Computed values

optB88-vdW gives Al2S2Se (space group Immm) an effective mass of electrons of 0.57 m0.